{"compound": "monoclinic WAs2", "space_group": "C2/m, monoclinic", "method": "SCAN+rVV10", "average DOS within approximately ±0.2 eV of the Fermi level [states/eV per atom]": 0.403}
{"compound": "V5Se4", "space_group": "I4/m", "system": "+2.25% biaxial strain in the (001) plane", "method": "MVS", "remark": "doubtful: the average over energy may be far from the value at the Fermi level itself, and can even change the other way", "average DOS within approximately ±0.2 eV of the Fermi level [states/eV per atom]": 0.714}
{"compound": "Y2Mn3FeSi4", "space_group": "P-4m2", "method": "PBEsol", "average DOS within approximately ±0.2 eV of the Fermi level [states/eV per atom]": 0.496, "spin polarization P close to the Fermi level [%]": -12.91, "largest on-site spin moment [Bohr magnetons]": 1.980}
{"compound": "cubic Au7Si", "space_group": "Fm-3m, cubic", "method": "PBEsol", "average DOS within approximately ±0.2 eV of the Fermi level [states/eV per atom]": 0.295}
{"compound": "tetragonal Ir2BaB2", "space_group": "I4/mmm, tetragonal", "method": "r²SCAN", "average DOS within approximately ±0.2 eV of the Fermi level [states/eV per atom]": 0.233}
{"compound": "monoclinic Pd3Fe5Pt2", "space_group": "P2/m, monoclinic", "system": "in the unit cell of Mn2Fe5Pd3", "method": "HSE06", "remark": "doubtful: the cell isn't fully relaxed", "average DOS within approximately ±0.2 eV of the Fermi level [states/eV per atom]": 0.361, "spin polarization P close to the Fermi level [%]": -45.28, "largest on-site spin moment [Bohr magnetons]": 3.538}
{"compound": "FePt5", "space_group": "Cmmm", "method": "PBEsol", "average DOS within approximately ±0.2 eV of the Fermi level [states/eV per atom]": 1.030, "spin polarization P close to the Fermi level [%]": -16.13, "largest on-site spin moment [Bohr magnetons]": 3.195, "atomic orbital magnetic moment (most magnetic element) [Bohr magnetons]": 0.052}
{"compound": "TaFeCo4", "space_group": "F-43m", "method": "PBEsol", "average DOS within approximately ±0.2 eV of the Fermi level [states/eV per atom]": 1.309, "spin polarization P close to the Fermi level [%]": -58.12, "largest on-site spin moment [Bohr magnetons]": 2.599}
{"compound": "cubic SnCu4Sc", "space_group": "F-43m, cubic", "method": "WC", "average DOS within approximately ±0.2 eV of the Fermi level [states/eV per atom]": 0.684}
{"compound": "orthorhombic Bi2GaIn", "space_group": "Pmm2, orthorhombic", "system": "in the unit cell of InGaSb2", "method": "r²SCAN", "average DOS within approximately ±0.2 eV of the Fermi level [states/eV per atom]": 0.369, "average vF [10⁵ m/s]": 10.83}
{"compound": "orthorhombic Fe3Mn", "space_group": "Pmma, orthorhombic", "system": "+4.5% [100] uniaxial strain, lateral dimensions fixed", "method": "r²SCAN", "average DOS within approximately ±0.2 eV of the Fermi level [states/eV per atom]": 0.817, "spin polarization P close to the Fermi level [%]": -60.58, "largest on-site spin moment [Bohr magnetons]": 3.429, "E_strain [meV per atom]": 30.91, "applied uniaxial stress (σ > 0 for tension) [GPa]": -1.715}
{"compound": "orthorhombic AlPt2Sc2", "space_group": "Immm, orthorhombic", "method": "LDA", "average DOS within approximately ±0.2 eV of the Fermi level [states/eV per atom]": 0.650}